DFT results

gaseous CoCp(PH3)⁺, quartet, cation of: (cyclopentadienyl)(phosphine)cobalt
functional: ωB97X-D3(BJ)
ZPE: 3.062 eV

gaseous ZnMe(NHtBu)⁺, doublet, cation of: (tert-butylamido)(methyl)zinc
functional: ωB97X-D3(BJ)
ZPE: 4.716 eV

gaseous LaOBr⁺, doublet, cation of: bromooxolanthanum
functional: ωB97X-D3(BJ)
ZPE: 0.057 eV

gaseous GeCl4(NMe3)⁺, doublet, in loosely held pieces, cation of: tetrachloro(trimethylamine)germanium
functional: ωB97X-D3(BJ)
ZPE: 3.443 eV

gaseous CI3⁻, singlet, anion of: triiodomethyl radical
functional: ωB97X-D3(BJ)
ZPE: 0.109 eV

gaseous GaMe(OH)2, name: dihydroxo(methyl)gallium
functional: ωB97X-D3(BJ)
ZPE: 1.727 eV

gaseous ScCl3(NHMe2)⁺, doublet, in loosely held pieces, cation of: trichloro(dimethylamine)scandium
functional: ωB97X-D3(BJ)
ZPE: 2.599 eV

gaseous Rh(Me-amd)(CO)2⁺, doublet, cation of: dicarbonyl(N,N'-dimethylacetamidinato)rhodium
functional: ωB97X-D3(BJ)
ZPE: 4.026 eV

gaseous SiH2F⁺, singlet, cation of: fluorosilyl radical
functional: ωB97X-D3(BJ)
ZPE: 0.506 eV

gaseous SbH, name: antimony monohydride
functional: ωB97X-D3(BJ)
ZPE: 0.123 eV
harm. freq.: 1988 1/cm

gaseous IrH(PF3)4⁻, doublet, anion of: hydridotetrakis(trifluorophosphine)iridium
functional: ωB97X-D3(BJ)
ZPE: 1.323 eV

gaseous TiCl3(NH2), name: amidotrichlorotitanium
functional: ωB97X-D3(BJ)
ZPE: 0.789 eV
lowest harmonic frequency: 58 1/cm
ω_max (harmonic): 3666 1/cm